Computed values

Compound  Space group  Case  Theory  Remark  Result
Cd5ZnSSe5  Pm  neutral Se vacancy (site 4 of 5), 24-atom cell, from the pure elements  DFT-PBE  -  defect formation enthalpy ΔH<sub>f</sub> 2.67 eV
hexagonal InC  P6<sub>3</sub>/mmc, no. 194  (0001) facet, thickness t = 12.5 Å  DFT-PBEsol  -  nearest-neighbor distance averaged over all atoms 2.223 angstrom; slab thickness d between the centres of the outermost atoms 10.17 angstrom; minimum atomic pair distance r<sub>min</sub> 2.213 angstrom
ZrHfS<sub>2</sub>Te<sub>2</sub>  -  ultrathin sheet  DFT-HSE06  doubtful: the step to a band edge, which was taken from another method's bands, may not hold here  electron work function 4.97 eV
cubic TiWV<sub>2</sub>  Fm-3m, no. 225  (110) facet, thickness t = 4.3 Å  DFT-PBE  doubtful: it includes the strain energy of another functional's geometry  surface energy per unit area 2.35 J/m²
trigonal ordered Hg<sub>0.5</sub>Zn<sub>0.5</sub>Se  P3m1, no. 156  (11-20) facet, thickness t = 6.2 Å  SevenNet-l3i5 (machine-learned potential)  -  surface energy per unit area 0.17 J/m²
NbMo  Pm-3m  (110) surface, 13.7 Å film  RPBE  -  density of states within about 0.2 eV of the Fermi energy 0.820 states/eV per atom
ThPd2H2  P6/mmm  (11-20) surface, 9.2 Å film  DFT (LDA)  -  density of states within about 0.2 eV of the Fermi energy 0.485 states/eV per atom
CuPt-ordered Ga2AsSb  R3m  neutral Ga interstitial, 28-atom cell  DFT-PBEsol  doubtful  density of states within about 0.4 eV of the Fermi energy 0.114 states/eV per atom